Q: What does WC give for a (001)-oriented film of chromium dioxide (CrO2) (about 7 Å thick, with Se for the outermost O)?
A: The vacuum work function is 4.70 eV.